thermal (non-plasma) ALD of Mo2N on the Mo/N-terminated β-Mo2N(001) surface, Mo(C6H6)2 first, then NH3, doses: 10 Pa for 2 s then 100 Pa for 10 s, with 5 s purges by a mean-field microkinetic model on optB88-vdW//rev-vdW-DF2 (worse than guessing on published processes) (remark: this model missed its lab check; the model lacks some of a nitride's states, so a lack of growth may be false; the model has no sink for the precursor's carbon, so any that stays limits growth; saturation is unsure, as dense layers rebuild the surface; no growth of Mo2N, with solid C favoured; that may be false, as this functional puts deposition too far uphill; not yet steady) => net Mo GPC at 300 °C 0.0069 atoms/nm², net N GPC at 300 °C 0.0069 atoms/nm²
thermal ALD of MoSi2 on Mo/Si-terminated tetragonal MoSi2(110) from Mo(C6H6)2, then SiH4, then H2, doses: 10 Pa for 2 s then 100 Pa for 10 s then 100 Pa for 10 s, with 5 s purges by a mean-field microkinetic model on rev-vdW-DF2 (worse than guessing on published processes) (remark: this model missed its lab check; the model has no sink for the precursor's carbon, so any that stays limits growth; self-limited growth) => net Mo GPC at 300 °C 1.7 atoms/nm², net Si GPC at 300 °C 3.3 atoms/nm²